LDA predicts that monoclinic hafnium trisulphide (space group #11) (+4.5% biaxial strain in the (001) plane) has a CBM effective mass of 0.64 mₑ.

PBEsol gives orthorhombic ordered AlAs<sub>0.5</sub>Sb<sub>0.5</sub> (space group #31) (-3% uniaxial strain along [010]) a CBM effective mass of 0.33 mₑ.